First-principles data

DFT (PBEsol) run on trigonal AlSnO3 (space group P-31m) finished: formation energy per atom = -2.23 eV/atom
HSE06 hybrid DFT run on trigonal Y3As2Bi (space group P-3m1) finished: formation energy per atom = -1.57 eV/atom